First-principles data

Calculations on K₄IrAgSn₉ (Fmm2) with r2SCAN+rVV10 yield a Debye-averaged speed of sound of 1.11 km/s, a maximum speed of sound in any direction of 2.85 km/s, a slowest speed of sound in any crystal direction of 0.70 km/s, a polycrystalline acoustic impedance of 10.4 MRayl and a Cahill's glass limit of the phonon thermal conductivity at 300 K of 0.22 W m-1 K-1. Calculations on TaWN₂ (C2/m) with DFT-r2SCAN yield a crystal density of 14.01 g/cm3, an E_hull (compound itself excluded from the hull) of 73 meV/atom, a cohesive energy (E_coh) of 7.23 eV atom⁻¹ and an electronic density of states at the Fermi level N(EF) of 0.28 per eV per atom. Calculations on Cs₂NiAl₄Si₂ (I4/mmm) with r2SCAN+rVV10 yield a volume of 28.8 A^3/atom. Calculations on Y₄Mg₃Si₂ (P2/m) with DFT-r2SCAN yield a bulk elastic modulus of 53 GPa. Calculations on Ti₈O₁₅ (C2/m) with DFT-r2SCAN yield a formation energy from the elements of -3.29 eV atom⁻¹. When Ti8O15 (P-1) is measured, the formation enthalpy is -7105 kJ/mol (298 K). With DFT-r2SCAN, we obtain for La4Co3Si3 (Amm2) a formation energy from the elements of -0.53 eV atom⁻¹. Calculations on RbNaCaLu₄O₈ (P2₁/m) with DFT-r2SCAN yield a shear modulus of 31 GPa and an elastic modulus of 81 GPa. Calculations on the (103) surface of AgScHfSe4 (P4122) with DFT-r2SCAN yield a surface energy γ of 0.57 J/m².